Calculated properties

Sn7In2(10-10) slab (P-31m, #162), d_slab = 19.7 Å / HSEsol / calculated band gap: 0.00 eV
Bi5S7 (C2/m), neutral S vacancy (site 4 of 4), 36-atom cell / PBEsol / density of states within about 0.4 eV of the Fermi level: 0.114 states/eV per atom
ScAlGe (I4/mmm) / HSE06 (remark: doubtful: it includes the strain energy of another functional's geometry) / formation energy: -0.63 eV per atom
SnAu3Ag(001) slab (C2/c, #15), d_slab = 9.7 Å / PBEsol (remark: doubtful: the cells may differ in a second way, such as a distortion that only some of them made, so their differences needn't come from the stated change) / work function: 4.81 eV
AlAg2(010) slab (P21/m, #11), d_slab = 7.5 Å / HISS / work function: 4.18 eV
Pt2Ni12Ge7 (P-6), Ga substituting for Ge (site 1 of 3), 1 in 14 / PET-OMAD-S (machine-learned potential) / substitution energy: 0.15 eV
V2TiC2 (Immm, #71), N dopant on a C site, N doping level: 25% / r2SCAN / lattice constant a: 2.980 Å / lattice constant b: 3.988 Å / lattice constant c: 9.176 Å / mean distance from the doped site to its 6 nearest neighbours: 2.036 Å / change in volume per atom: -1.333 %
Ge3Si5 (P-4m2, #115), Sn dopant on a Si site (next to 2 Ge and 2 Si), substituted fraction x = 1/20 / HSE06 / calculated widest gap near the Fermi level: 0.992 eV / calculated gap between filled and empty levels: 0.992 eV
Cr3Ta4C7 (R3, #146), Ti dopant on a Ta site (site 1 of 2), substituted fraction x = 1/8 / r2SCAN / lattice constant a: 8.164 Å / lattice constant c: 7.539 Å / mean distance from the doped site to its 6 nearest neighbours: 2.177 Å / change in volume per atom: -0.844 %
tetragonal SrHfO3 (I4/mcm), Ru substituting for Sr, 1 in 6 / rSCAN / net spin moment of the cell: 4 μB / largest spin moment on one atom: 3.327 μB
Sn6Cu3Co (P21/c, #14) / PET-OMat-S (machine-learned potential) (remark: without LO-TO splitting) / highest zone-center phonon: 240 cm⁻¹
Cu2Au3Pd3(100) slab (Immm, #71), d_slab = 5.9 Å / HSE06 / work function: 4.95 eV
Zn3SrSb3 (R-3, #148), neutral Zn self-interstitial, vs. pure elements, 28 atoms/cell / PET-OMat-S (machine-learned potential) / formation energy: -0.27 eV
NaCl-type cadmium selenide, Nb dopant on a Cd site, substituted fraction x = 1/16 / vdW-DF-cx / density of states within about 0.4 eV of the Fermi level: 0.277 states/eV per atom
NiMoTiHf (F-43m, #216) / MACE-MPA-0 (machine-learned potential) / shear modulus (Hill average): 63.15 GPa / Young's modulus (Hill average): 166.0 GPa / elastic constant C11: 248.5 GPa / elastic constant C12: 99.52 GPa / elastic constant C44: 56.56 GPa / Poisson's ratio (Hill average): 0.315
Ga2Ni2LaMg(11-20) slab (P-3m1, #164), d_slab = 8.4 Å / TM / density of states within about 0.2 eV of the Fermi level: 0.778 states/eV per atom
HfSe5 (Cmcm, #63), two-dimensional crystal, 2-layer / LDA / work function: 5.31 eV
In2NiCa(001) slab (Cmcm, #63), d_slab = 7.5 Å / HSE06 / calculated band gap: 0.00 eV
SnPdPt6 (P4/mmm, #123), neutral Sn-on-Pt antisite defect (next to 4 Pd and 8 Pt), 32 atoms per supercell / MS-B86bl / density of states within about 0.4 eV of the Fermi level: 0.897 states/eV per atom
AlCu2Ag(100) slab (Pmmn, #59), d_slab = 8.6 Å / r2SCAN+rVV10 / surface energy: 1.53 J/m²
NiCdF4(100) slab (Cmmm, #65), d_slab = 10.4 Å / LDA+U / magnetic moment: 0.33 μB per atom
Zn2HgMgSe2S2 (Cm, #8) / r2SCAN / volume: 23.5 Å³ per atom
Hf3Si, (111) thin film, ~7 Å thick, outermost Hf replaced by Nb / HSE06 / calculated band gap: 0.00 eV
MoTiCN (P3, #143), neutral vacant N site, 36 atoms per supercell / PBEsol / density of states within about 0.4 eV of the Fermi level: 0.424 states/eV per atom
In5GaP6 (C222), neutral P vacancy (next to 1 Ga and 3 In), 24-atom cell / PBEsol (remark: doubtful) / net spin moment of the cell: 0.334 μB / largest spin moment on one atom: 0.038 μB
Al5Ni2CoRu2 (P4/mmm, #123) / PBEsol / elastic constant C33: 332.5 GPa / elastic constant C44: 122.3 GPa / largest spin moment on one atom: 0.439 μB / Poisson's ratio (Hill average): 0.267 / longitudinal speed of sound in a polycrystal: 6.921 km/s / transverse speed of sound in a polycrystal: 3.903 km/s
GeS2 (I-42d), W substituting for Ge, 1 in 10 / MS-B86bl / calculated widest gap near the Fermi level: 1.500 eV / calculated gap between filled and empty levels: 0.710 eV; vs experiment: undoped GeS2 (amorphous): optical gap 3.2 eV (298 K, approximate)
Ta2CrB6 (P6/mmm) / r2SCAN / density of states within about 0.4 eV of the Fermi level: 0.230 states/eV per atom / spin polarisation near the Fermi level: 4.25 % / largest spin moment on one atom: 2.515 μB
In5ZnPd6 (C2/m, #12) / MACE-MPA-0 (machine-learned potential) / formation energy: -0.51 eV per atom
Al4NiSc2Si2, (001) thin film, thickness ≈ 9 Å, indices referred to the ordered cell, Lu substituted for the outermost Sc / r2SCAN (remark: doubtful) / work function: 2.83 eV
AlCa2Si(010) slab (Amm2, #38), d_slab = 19.9 Å / HISS / calculated band gap: 0.00 eV
Al3Ga3In2N8 (R3m, #160) / r2SCAN-L / calculated widest gap near the Fermi level: 1.763 eV / calculated gap between filled and empty levels: 1.763 eV